First-principles data

| crystal | symmetry | method | remark | energy of mixing from TaRh3 and NbRh3 in the Pm-3m structure [meV/atom] |
|---|---|---|---|---|
| TaNbRh6 | P4/mmm | rSCAN | doubtful: it includes the strain energy of another functional's geometry | 0.735 |